* Fe1 O8 Pt1 Sr4 in Cmmm, #65: r²SCAN+U magnetic moment 0.35 μ_B/atom